DFT results

Task: estimate the r²SCAN+rVV10 on rescaled r²SCAN geometries result for interstitial I in Ni3Al (Pm-3m) (I takes a site of Al and pushes that atom out, under 1 bar of I2, if no compound forms) (remark: not checked against measurements; run without spin, though r2SCAN would give the crystal moments; the lowest interstitial has a host atom off its site, which may take a high barrier to reach; in the undisturbed crystal it would dissolve less, bind to vacancies much more strongly and perhaps move faster; the small cell strains the interstitial, raising its energy).
Answer: log₁₀ c_eq (dissolved I atoms per host atom, T = 100 °C) -90.0, log₁₀ c_eq (dissolved I atoms per host atom, T = 400 °C) -51.4 and log₁₀ c_eq (dissolved I atoms per host atom, T = 800 °C) -33.5